{"compound": "C7H7N5", "space_group": "P21/c, no. 14", "method": "r2SCAN+rVV10", "hole effective mass along the b axis [m₀]": 5.4, "hole mass 10° off the bc-plane normal [m₀]": 7.7, "hole eff. mass (10° from c) [m₀]": 14}
{"compound": "C26H32N4O8Zn", "space_group": "P-1, no. 2", "method": "r2SCAN+rVV10", "hole effective mass along the b axis [m₀]": 7.3}
{"compound": "BaWO3(SeO3)", "space_group": "P21/c, no. 14", "method": "DFT (r2SCAN)", "effective mass of holes in the a direction [m₀]": 1.4, "hole effective mass along the b axis [m₀]": 13, "mh* (⊥ ab plane) [m₀]": 30}
{"compound": "CaMg30CoO32", "space_group": "P4/mmm", "method": "r2SCAN+U", "basal-plane hole effective mass [m₀]": 40, "mh* (∥ c) [m₀]": 0.73}
{"compound": "BaPdIO6", "space_group": "C2, no. 5", "method": "DFT (r2SCAN)", "hole effective mass along the b axis [m₀]": 12, "m* of holes at 20° from the a-axis [m₀]": 15}
{"compound": "Ca2CoWO6", "space_group": "P21/c", "method": "r2SCAN+U", "hole effective mass at 10° from the normal to the ab plane [m₀]": 3.0, "hole effective mass along the b axis [m₀]": 6.6, "m* of holes at 10° from the a-axis [m₀]": 14}
{"compound": "Cs3Mn2H9 (cesium manganese hydride)", "space_group": "P63/mmc, no. 194", "method": "DFT (r2SCAN)", "basal-plane hole effective mass [m₀]": 24, "mh* (∥ c) [m₀]": 12}
{"compound": "RbMgInAs2 (rubidium magnesium indium arsenide)", "space_group": "C2/m, no. 12", "method": "r2SCAN+rVV10", "hole effective mass along the b axis [m₀]": 0.62, "m* of holes at 10° from the a-axis [m₀]": 0.66, "hole effective mass at 10° from the normal to the ab plane [m₀]": 3.7}
{"compound": "KUBr5 (potassium uranium bromide)", "space_group": "C2/c, no. 15", "method": "r2SCAN+U", "hole effective mass along the b axis [m₀]": 11, "effective mass of holes in the a direction [m₀]": 15}
{"compound": "Cs3AgO2 (cesium silver oxide)", "space_group": "Pnnm, no. 58", "method": "r2SCAN+rVV10", "mh* (∥ c) [m₀]": 2.1, "effective mass of holes in the a direction [m₀]": 2.8, "hole effective mass along the b axis [m₀]": 3.0}
{"compound": "hexagonal YGaO3", "space_group": "P63cm", "method": "DFT (r2SCAN)", "basal-plane hole effective mass [m₀]": 5.8, "mh* (∥ c) [m₀]": 2.3}
{"compound": "Co2ScSbO6", "space_group": "R3, no. 146", "method": "r2SCAN+U", "basal-plane hole effective mass [m₀]": 6.8, "mh* (∥ c) [m₀]": 6.6}
{"compound": "CaHfIrO6 (calcium hafnium iridium oxide)", "space_group": "P-31c, no. 163", "method": "DFT (r2SCAN)", "basal-plane hole effective mass [m₀]": 3.8, "mh* (∥ c) [m₀]": 7.1}
{"compound": "LiOH", "space_group": "P4/nmm, no. 129", "method": "r2SCAN+rVV10", "basal-plane hole effective mass [m₀]": 3.1, "mh* (∥ c) [m₀]": 3.7}
{"compound": "WP4O12", "space_group": "C2/c", "method": "r2SCAN+U", "m* of holes at 2° from the a-axis [m₀]": 14, "hole effective mass along the b axis [m₀]": 27}
{"compound": "C19H18OS", "space_group": "P-1", "method": "r2SCAN+rVV10", "hole effective mass along [110] [m₀]": 1.7, "m* of holes at 33° from the a-axis [m₀]": 7.5, "hole effective mass at 18° from the normal to the ab plane [m₀]": 21}